Task: estimate the PBE0-D3(BJ) on r2SCAN+rVV10 geometries result for the reaction C-C + HBr → C-Br + H-C of one molecule with one C-C bond in hydrogenated amorphous carbon (a-C:H) with 36% H (modelled as C96H54) (at one 1.58 Å bond picked for a low transition state, with the attacked C bonded to 4 C, and the leaving C to 1 H and 2 C at angles of 110° and 125° to the bond) (remark: the same calculation in r2SCAN+rVV10 missed its lab check on reaction energies; the glass is a bond-switching model).
Answer: energy change on reaction, starting from the free gas and the gas-free glass (negative when favoured) 0.21 eV

Q: What does RPBE//rev-vdW-DF2 give for TiF₂* + H* → TiF* + HF* on Si/Ti-terminated C54-type TiSi₂(131) (a < b < c setting) (remark: this method puts whole depositions too far uphill)?
A: The Δ_rE for separately adsorbed species is 2.22 eV.

Task: estimate the r2SCAN+rVV10 result for the etch step *AsH2 + *AsH → *As + AsH3(g) (AsH3 forming from AsH2 and a neighbouring AsH; once the site has reacted with 3 HBr) on clean GaAs(110) surface (1.35 nm² cell) (remark: not checked against measurements; the initial surface may have a lower form; the product's form varies between like surfaces).
Answer: reaction energy (products separated) 1.40 eV and ΔE_r with products still adsorbed 0.37 eV

Task: estimate the RPBE//rev-vdW-DF2 result for the reaction CH3CH(CH3)N* → CH3C(CH3)N* + H* on Al-terminated Ni2Al3(10-11) (remark: not checked against measurements).
Answer: Δ_rE for separately adsorbed species 0.19 eV

Q: What does RPBE//r2SCAN+rVV10 give for the etch step (*N)2(*NH)TiF + HCl(g) → (*N)2TiClF···*NH2 (HCl adding across the Ti-N back bond (to *NH); Ti in place of the reacting Si atom) on β-Si₃N₄(0001) surface with 6.0 NH₂ groups and 6.0 NH groups per nm² (1.50 nm² cell) (remark: not checked against measurements)?
A: The ΔE (separated reactants → product) is -0.15 eV.

Task: estimate the optB88-vdW//rev-vdW-DF2 result for the elementary step CH₃NC(CH₃)O* + * → CH₃C(O)NCH₂* + H* on Cu(111) (remark: not checked against measurements).
Answer: Δ_rE for separately adsorbed species 0.83 eV

Task: estimate the r2SCAN+rVV10 result for the reaction Nb-O + NH3 → Nb-NH2 + H-O of one molecule with one Nb-O bond in a-Nb₂O₅ (at one 3.39 Å bond picked for a low transition state, with the attacked Nb bonded to 5 O, and the leaving O to 2 Nb at angles of 113° and 134° to the bond) (remark: this method missed its lab check on reaction energies; a learned potential made the glass; other bonds change too; the search is unsure in glasses with a metal; the attacked bond doesn't fully break; counted from a lower form of the glass).
Answer: energy change on reaction, starting from the free gas and the gas-free glass (negative when favoured) -0.55 eV

Task: estimate the RPBE//rev-vdW-DF2 result for the splitting of surface-bound CH₃CH(CH₃)NH₂ into surface-bound CH₃CH(CH₃)NH and one hydrogen adatom on the nickel/silicon-terminated (010) face of NiSi (b the shortest axis, c the longest) (remark: not checked against measurements).
Answer: Δ_rE for separately adsorbed species -0.13 eV

Task: estimate the r2SCAN+rVV10 result for the reaction H* + H* → H2(g) (recombinative desorption) at two top atoms that face each other across a trough (Al-H and Sb-H) on otherwise clean AlSb(110) (1.61 nm² cell) (remark: not checked against measurements).
Answer: overall reaction energy, products separated -0.28 eV, energy of reaction to the adsorbed products (desorption not included) -0.36 eV and desorption energy of the gaseous product 0.08 eV

Q: What does HSE06-D3(BJ)//r2SCAN+rVV10 give for the reaction GeH3* → GeH2* + H* (decomposition of an adsorbed fragment; the group's H moves to a surface Ge atom that is three or more bonds from its site) at the two atoms of one dimer (Ge-GeH3 and Ge-H) on otherwise bare Ge(001)-(2×1) (2.56 nm² cell) (remark: not checked against measurements)?
A: The reaction energy (negative = exothermic) is 0.58 eV and the ΔE_r (product at best site found) is -0.35 eV.

Task: estimate the RPBE//rev-vdW-DF2 result for HCHO* → HCO* + H* on Mo(110) precovered with 1.7 C₆H₆/nm² (1.75 nm² cell) (remark: not checked against measurements).
Answer: Δ_rE for separately adsorbed species -0.42 eV

Task: estimate the RPBE//r2SCAN+rVV10 result for the reaction O-InMe2* + glycol → O-InMe(OCH2CH2OH)* + CH4 (co-reactant's ligand exchange; following O-H* + InMe3 → O-InMe2* + CH4; the grafted In is bonded to one O and one OH of the surface) on hydroxylated α-cristobalite SiO₂(101) (single silanols, 4.9 OH/nm²) (1.63 nm² cell) (remark: not checked against measurements).
Answer: reaction energy with reactants and products at infinite separation -0.72 eV, net energy change from isolated reactants to isolated products at the most favorable site examined -1.02 eV, relative energy of the adsorbed product state before desorption (separated reactants = 0) -0.55 eV and desorption energy of the gas-phase product -0.18 eV

Task: estimate the HSE06-D3(BJ)//r2SCAN+rVV10 result for the reaction Br* + H* → HBr(g) (recombinative desorption) at the two atoms of the upper terrace's last dimer (Si-Br and Si-H) on stepped silicon (001)-(2×1) surface, rebonded SB edge structure, all other surface sites capped by H (4.73 nm² cell) (remark: not checked against measurements; a structure isn't fully relaxed).
Answer: overall reaction energy, products separated 3.01 eV

Q: What does rev-vdW-DF2 give for the reaction SiH2I2* → SiH2I* + I* on Si-terminated MnP-type RhSi(011) (axes b < a < c) precovered with 8.2 I per nm² (1.58 nm² cell) (remark: not checked against measurements; the layer rearranges into a higher form than its reference, and a lower one may exist; an adsorbed state may be short-lived)?
A: The Δ_rE for separately adsorbed species is 1.57 eV.

Q: What does RPBE//rev-vdW-DF2 give for the dissociation of adsorbed CH₃CHC into adsorbed CH₂CHC and H on the Si/Ti-terminated Ti₅Si₃(0001) surface (remark: not checked against measurements; the program warned about an electronic state)?
A: The Δ_rE for separately adsorbed species is -0.87 eV.

Task: estimate the r2SCAN+rVV10//rev-vdW-DF2 result for the reaction Al(Me-amd)(CH3)2* → Al(Me-amd)(CH3)* + CH3* on Al-terminated NiAl(100) (Me-amd: N,N'-dimethylacetamidinate) (remark: this method puts whole depositions too far uphill).
Answer: Δ_rE for separately adsorbed species -0.47 eV

Task: estimate the r2SCAN+rVV10 result for the etch step (*F)2GaF2 → the surface without it + GaF3(g) (GaF3 leaving; once the site has reacted with 3 F2) on clean GaSb(110) (1.58 nm² cell) (remark: not checked against measurements; other bonds change too).
Answer: energy of reaction with the products at infinite separation 1.74 eV

Task: estimate the r2SCAN+rVV10 result for the reaction Si-O + NH3 → Si-NH2 + H-O of one molecule with one Si-O bond in a-Y₂Si₂O₇ (at one 1.61 Å bond picked for a low transition state, with the attacked Si bonded to 4 O, and the leaving O to 1 Si and 2 Y at angles of 120° and 130° to the bond) (remark: this method missed its lab check on reaction energies; a learned potential made the glass; other bonds change too; the search is unsure in glasses with a metal; the attacked bond doesn't fully break).
Answer: energy change on reaction, starting from the free gas and the gas-free glass (negative when favoured) 0.33 eV

Q: What does rev-vdW-DF2//r2SCAN+rVV10 give for the reaction O-H* + O-Zn(OH)* → (O)2Zn* + H2O (condensation; following O-H* + ZnMe2 → O-ZnMe* + CH4 and then O-ZnMe* + H2O → O-Zn(OH)* + CH4; the grafted Zn is bonded to one O and one OH of the surface) on hexagonal wurtzite ZnO(0001) surface hydroxylated with 5.6 bridge-bonded OH per nm² (1.08 nm² cell) (remark: not checked against measurements; the polar slab has an unscreened field)?
A: The best-site reaction energy, products separated is 1.68 eV.

Q: What does r2SCAN+rVV10 give for the etch step (*Ge)(*Si)GeF2 + F2(g) → (*Ge)GeF3 + *SiF (F2 breaking the Ge-Si back bond; once the site has reacted with 1 F2) on Si0.5Ge0.5(100)-(2×1), with one F on each dimer atom (at the Ge that starts bonded to F at 1.72, F at 1.78, Si at 2.40 and Ge at 2.43 Å, whose 2.40 Å bond breaks, 1.22 nm² cell) (remark: not checked against measurements; a ligand bridges two atoms, which the equation doesn't show; one random arrangement of the alloy; other bonds change too)?
A: The ΔE (separated reactants → product) is -5.86 eV.

Task: estimate the optB88-vdW//rev-vdW-DF2 result for the reaction Hf(HN(CH3)2)(N(CH3)2)2(NH2)(Cp)* → Hf(N(CH3)2)2(NH2)(Cp)* + HN(CH3)2* on Hf/N-terminated HfN(100) (remark: this method puts whole depositions too far uphill).
Answer: Δ_rE for separately adsorbed species -0.90 eV

Task: estimate the RPBE//rev-vdW-DF2 result for the elementary step PFO* + * → PF* + O* on Pt(111) (remark: not checked against measurements).
Answer: Δ_rE for separately adsorbed species 0.89 eV

Task: estimate the r2SCAN+rVV10//rev-vdW-DF2 result for Al(CH₃O)I₂* → Al(CH₃O)I* + I* over the clean Al-terminated D023-ZrAl₃(110) surface (remark: this method puts whole depositions too far uphill).
Answer: Δ_rE for separately adsorbed species 0.02 eV

Q: What does rev-vdW-DF2//r2SCAN+rVV10 give for the reaction SiH2Cl* → SiH2* + Cl* (further dissociation; following SiH2Cl2 → SiH2Cl* + Cl*; the grafted Si is bonded to three W of the surface) on bare W(110) surface (1.13 nm² cell) (remark: not checked against measurements)?
A: The reaction energy (negative = exothermic) is -0.82 eV.